{"formula": "WC", "sg": "P-6m2, no. 187", "case": "Ni dopant on a C site (NiC), Δμi ≤ 0 and vacancy E_f ≥ 0 as the only bounds on the rich limits, no limits from other compounds", "xc": "optB86b-vdW on r²SCAN geometries", "remark": "not checked against measurements", "solution energy of Ni under W-rich conditions, relative to bulk Ni [eV]": 4.92, "solution energy of Ni under C-rich conditions, relative to bulk Ni [eV]": 5.41}
{"formula": "the gas-phase dissociative ionization e⁻ + Si2H5(NiPr2) → SiH3SiH2NCH(CH3)2⁺ (rearranged) + iPr + 2 e⁻", "case": "parent molecule: (diisopropylamino)disilane", "xc": "CCSD(T)//ωB97X-D3(BJ)", "remark": "not checked against measurements", "thermodynamic threshold (T = 0 K) [eV]": 8.14}
{"formula": "*CCH2CHC + *O → *CCHCHC + *OH on Ir(111)", "xc": "optB88-vdW//rev-vdW-DF2", "remark": "the same calculation in rev-vdW-DF2 missed its lab check", "activation barrier from reactants adsorbed at infinite separation [eV]": 1.52}
{"formula": "clean (0001) surface of ruthenium", "case": "reaction [CH3S]* + Hf(NMe2)4 → NMe2* + [CH3S]Hf(NMe2)3 (Hf(NMe2)4 = tetrakis(dimethylamido)hafnium) at a full inhibitor layer of methanethiol (bound by MeSH → CH3S* + ½ H2; 6.3 per nm²), less one molecule per cell,, surface cell area 1.57 nm², p = 10 Pa", "xc": "transition-state theory on r²SCAN+rVV10", "remark": "not checked against measurements; no saddle was found; the products lie above the transition state; with estimated vibrations", "log10 of the net turnover frequency in s⁻¹ at 150 °C, neglecting competing reactions": -15.6, "log10 of the net turnover frequency in s⁻¹ at 250 °C, neglecting competing reactions": -12.1, "log10 of the net turnover frequency in s⁻¹ at 350 °C, neglecting competing reactions": -9.8}
{"formula": "gaseous bis(cyclopentadienyl)osmium (OsCp2)", "case": "C atom (bonded to H, 2 C and Os; one of 10 alike), isolated, in vacuum", "xc": "HSE06 ΔSCF on r²SCAN+rVV10 geometries", "remark": "its lab check passed, but lacked some of these elements", "C 1s XPS binding energy on the vacuum scale with single-line experimental calibration [eV]": 290.25, "C 1s core-level shift with respect to C bound to 4 H atoms in gaseous CH4 [eV]": -0.59}
{"formula": "β-Ga2O3", "sg": "C2/m", "case": "P on O's site, charge +2, spin 1/2, on the O site with 3 Ga at a mean 1.91 Å, about C1 symmetry, nucleus: P with 1 O at 1.64 Å and 2 Ga at 2.24 to 2.38 Å, part of the defect and with the most spin", "xc": "r²SCAN on HSE06 geometries", "remark": "this charge is never the stable one; the isotropic part lacks core polarization", "isotropic hfcc a(³¹P) [MHz]": 305, "axial hyperfine parameter b of phosphorus-31 (with A∥ = a + 2b) [MHz]": 239}
{"formula": "an O vacancy near the interface of amorphous SiO2 on amorphous InGaZnO4 (model 2)", "case": "1.8 Å into the amorphous SiO2 from interface 1, total charge +1, reaction: among the atoms of Si-H-Si, a step that breaks In-O, In-O, Zn-O, O-Si and Si-H and forms In-O, In-O, Si-Si and O-H", "xc": "r2SCAN meta-GGA", "remark": "one path at one site in one model; a more direct path may be much lower; more than one step, with one saddle converged; the products have a lower arrangement; not checked against measurements", "barrier height for the reverse reaction [eV]": 1.72}
{"formula": "α-cristobalite SiO2(101) at a coverage of 4.9 NH2 nm⁻²", "case": "band of the antisymmetric C-H stretch of CH3 bonded to C (5 modes per cell) at the reacting site after the step N-H* + Hf(NEtMe)4 → N-Hf(NEtMe)3* + HNEtMe, lateral cell size 1.6 nm²", "xc": "r²SCAN+rVV10", "remark": "not checked against measurements; one of several forms of this termination; the product may have lower forms", "IR intensity per cell from the dynamic dipole normal to the surface [km/mol]": 34}
{"formula": "pristine tungsten (110) substrate", "case": "S atom (bonded to 4 W of the surface) of reacted H2S (split into S (on W) and 2 × H (on W)), areal coverage of 0.88 per square nanometer", "xc": "PBEsol ΔSCF on r²SCAN+rVV10 geometries", "remark": "its lab check passed, but had no case like this; other products may be lower", "Fermi-referenced S 2p3/2 XPS binding energy calibrated to a single measured peak [eV]": 162.02}
{"formula": "CH3C(CH2)CH3* dissociation to CH3C(CH)CH3* and H* on the Mo/N termination of β-Mo2N(001)", "xc": "RPBE//rev-vdW-DF2", "intrinsic activation energy of the surface step, from the adsorbed reactant [eV]": 0.66, "transition-state energy referenced to the vapor-phase reactant [eV]": 0.54}
{"formula": "polar orthorhombic (Pca21) ZrO2 with Sc on 12.5% of the cation sites and F on 6.25% of the anion sites", "case": "stress-free, one quasi-random Zr28Sc4O60F4 cell", "xc": "DFT (PBEsol)", "εr^S (static, mean)": 24.6, "εa at fixed strain (static, long axis)": 21.4, "ε22(0), electronic plus ionic, at fixed strain": 25.9, "low-frequency dielectric constant along [001], the polar axis, at constant strain": 26.4}
{"formula": "clean α-Al2O3(0001)", "case": "C atom (bonded to 3 H and C; one of 4 alike) of intact adsorbed SiH3(NiPr2), areal coverage of 0.73 per square nanometer", "xc": "r²SCAN ΔSCF on r²SCAN+rVV10 geometries", "remark": "not checked against measurements; at best metastable, as a reacted form is lower", "ΔEB(C 1s) relative to C coordinated by 3 H and one C in SiH3(NiPr2) gas [eV]": -0.50, "ΔBE_initial-state(C 1s) vs. C bonded to 3 H and C in SiH3(NiPr2)(g) [eV]": 0.41, "C 1s BE shift due to final-state effects (ref. C bound to 3 H and C in SiH3(NiPr2) vapour) [eV]": -0.91}
{"formula": "NH2 adsorbed on TiN(111), with a full layer of O in the places of the next N", "case": "coverage 1.08 per nm², intact", "xc": "RPBE", "remark": "an idealized termination; a bond of the surface opens", "shortest N-Ti bond length between adsorbate and surface [Å]": 1.90}
{"formula": "BHCl2(a) → BHCl(a) + Cl(a) on the Mo(110) facet", "xc": "optB88-vdW//rev-vdW-DF2", "remark": "not checked against measurements", "reaction energy with each species adsorbed separately [eV]": -0.94}
{"formula": "aqueous equilibrium [Hf(OH)2(H2O)6]²⁺ + NO3⁻ + H⁺ ⇌ [Hf(NO3)(OH)(H2O)5]²⁺ + 2 H2O", "case": "ligand, in any protonation state: nitrate", "xc": "DLPNO-CCSD(T)/CBS//B3LYP-D4 plus ωB97M-V/SMD solvation with no outer waters and a literature proton hydration energy", "remark": "not checked against measurements, and ωB97M-V/SMD's mean absolute error on binding constants is 8.1 log units", "log_10 K (25 °C)": 5.0}
{"formula": "ring-to-chain isomerization of adsorbed C6 on Si-terminated CoSi2(111)", "case": "chain-C6: a chain of bare carbon atoms, ring-C6: a ring of bare carbon atoms", "xc": "harmonic transition-state theory on r²SCAN+rVV10//rev-vdW-DF2", "remark": "the same calculation in rev-vdW-DF2 missed its lab check on barriers; the surface itself rearranges", "common logarithm of the rate constant of the back reaction in s⁻¹ at 300 °C": -4.0}